Calculated properties

According to r2SCAN meta-GGA, the (102) facet of TaMo$_3$ [No. 123] has a work function φ of 4.56 eV. At the r2SCAN meta-GGA level, the (110) facet of HgAs$_2$ [No. 33] shows a surface energy per unit area of 0.24 J/m². According to r2SCAN meta-GGA, L10 PdZn [No. 123] has a density of 10.25 g/cm^3, a cohesive energy of 3.38 eV atom⁻¹ and a density of states at the Fermi level of 0.204 per eV per atom. At the r²SCAN+U level, 9R-barium manganite shows an incompressibility of 118 GPa. At the r2SCAN meta-GGA level, MnFeNiSi [F-43m] shows a V/N of 11.1 Å³/atom. At the r2SCAN meta-GGA level, SrLaFeMoO$_6$ [No. 4] (wavelength: 633, thickness: 10) (remark: only rough, in a semimetal) shows a ratio of the second-largest to the largest principal plasma energy of 0.94. At the HSEsol level, PbLa$_2$Se$_4$ [No. 122] shows an enthalpy of formation of -1.82 eV atom⁻¹. According to r2SCAN meta-GGA, BaAuO$_2$ [No. 123] has a formation energy ΔE$_{cp}$ relative to the most competing phases of 120 meV atom⁻¹ and a density of states at the Fermi level of 0.11 per eV per atom.